Within r2SCAN + Boltzmann transport with a constant mean free path, tetragonal LuNi2Si2 (#139) (r2SCAN structure) (remark: not checked against measurements) is found to have a [ρ(B) − ρ(0)]/ρ(0) (orbital, B ⊥ J, mean of three axes, Bλ = 100 T nm) of 0.83 %, a [ρ(B) − ρ(0)]/ρ(0) (orbital, B ⊥ J, mean of three axes, Bλ = 1000 T nm) of 24 %, an orbital contribution to the longitudinal magnetoresistance at Bλ = 100 T nm, averaged over x, y and z of 0.43 % and an orbital contribution to the longitudinal magnetoresistance at Bλ = 1000 T nm, averaged over x, y and z of 11 %.
4H hexagonal Ag (r2SCAN structure) was studied in PBEsol + Boltzmann transport with a constant mean free path (remark: not checked against measurements), where its [ρ(B) − ρ(0)]/ρ(0) (orbital, B ⊥ J, mean of three axes, Bλ = 100 T nm) equals 0.48 %, its [ρ(B) − ρ(0)]/ρ(0) (orbital, B ⊥ J, mean of three axes, Bλ = 1000 T nm) equals 9.6 %, its orbital contribution to the longitudinal magnetoresistance at Bλ = 100 T nm, averaged over x, y and z equals 0.053 % and its orbital contribution to the longitudinal magnetoresistance at Bλ = 1000 T nm, averaged over x, y and z equals 1.5 %.
cubic Pt3Bi2Se2 (#199) (r2SCAN structure) was studied in r2SCAN with spin–orbit coupling + Boltzmann transport with a constant mean free path (remark: not checked against measurements), where its [ρ(B) − ρ(0)]/ρ(0) (orbital, B ⊥ J, mean of three axes, Bλ = 100 T nm) equals 1.4 %, its [ρ(B) − ρ(0)]/ρ(0) (orbital, B ⊥ J, mean of three axes, Bλ = 1000 T nm) equals 54 %, its orbital contribution to the longitudinal magnetoresistance at Bλ = 100 T nm, averaged over x, y and z equals 0.87 % and its orbital contribution to the longitudinal magnetoresistance at Bλ = 1000 T nm, averaged over x, y and z equals 18 %.
anti-CdI2-type Ti2O (P-3m1) (r2SCAN structure) was studied in r2SCAN + Boltzmann transport with a constant mean free path (remark: not checked against measurements), where its [ρ(B) − ρ(0)]/ρ(0) (orbital, B ⊥ J, mean of three axes, Bλ = 100 T nm) equals 0.66 %, its [ρ(B) − ρ(0)]/ρ(0) (orbital, B ⊥ J, mean of three axes, Bλ = 1000 T nm) equals 21 %, its orbital contribution to the longitudinal magnetoresistance at Bλ = 100 T nm, averaged over x, y and z equals 0.38 % and its orbital contribution to the longitudinal magnetoresistance at Bλ = 1000 T nm, averaged over x, y and z equals 10 %.